Calculated properties

Calculations on MgCd3SeTe3 (R3m) with r2SCAN meta-GGA yield a Debye characteristic temperature from elastic data of 175.1 K.

Calculations on Cs2Na2HgSb2 (R-3m) with DD-RSH-CAM yield a calculated Eg^dir of 1.747 eV.

With HSE06 hybrid DFT, we obtain for In2Ga5P6Sb (R3m) (biaxial ε∥ = +1.5%, (0001) plane) an average volume per atom of 23.6 Å³ per atom.

With DFT (PBEsol), we obtain for Ti8Ru3Cu5 (P4mm) an electronic DOS in a window of about ±0.4 eV centered on the Fermi energy of 0.991 states/eV per atom, a Hill-averaged shear modulus GH of 63.09 GPa, an isotropic Young's modulus in the Voigt–Reuss–Hill (VRH) scheme of 167.5 GPa, a C11 of 265.5 GPa, a C12 of 87.03 GPa and a C13 of 134.5 GPa.

Calculations on CaN6 (Fddd) with HSE06 hybrid DFT yield a calculated bandgap energy of 4.77 eV.

With DFT (PBEsol), we obtain for LiAgGeN2 (P-4m2) an electronic DOS in a window of about ±0.2 eV centered on the Fermi energy of 0.155 states/eV per atom, a Hill-averaged shear modulus GH of 57.27 GPa, an isotropic Young's modulus in the Voigt–Reuss–Hill (VRH) scheme of 147.1 GPa, a C11 of 222.1 GPa, a C12 of 82.26 GPa and a C13 of 70.10 GPa.

With AFQMC, we obtain for anti-La2O3-type Mg3N2 a cohesion energy of 3.680 eV/atom. Measurements on Mg3N2 (Ia-3) find a cohesive energy of 442.96 kcal/mol (enthalpy of atomisation at 298.15 K).

Calculations on Sn2Pb2GeSTe4 (Imm2) with DFT (PBEsol) (remark: doubtful) yield a conduction-band effective mass of 0.19 m_0.